Simulation summary

Calculations on the initial uptake of MoO2Cl2 after the inhibitor CF3COOH (100 Pa; a full layer wherever it stays) on bare Mo(110) vs. amorphous Si3N4, NH2 and NH densities 4.3 and 4.3 nm⁻² (gas-phase precursor at a pressure of 10 Pa) with transition-state theory on optB88-vdW//r²SCAN+rVV10 (no better than guessing on published processes) (remark: r2SCAN+rVV10 missed its lab check on sticking probabilities; first steps on ideal surfaces, not a film's selectivity; one patch of a glass that a learned potential made; the limits are for a further step that takes 1 s or no time; the slab has a lower form; this approach missed its lab check on selectivity; uptake on Mo(110) is rough; uptake on Si3N4 may be too high) yield a lower limit of log10 of the uptake rate on Mo(110) over that on Si3N4 (250 °C) of 3.6, a lower limit of log10 of the uptake rate on Mo(110) over that on Si3N4 (400 °C) of -0.2, a upper limit of log10 of the uptake rate on Mo(110) over that on Si3N4 (250 °C) of 9.5 and a upper limit of log10 of the uptake rate on Mo(110) over that on Si3N4 (400 °C) of 8.5.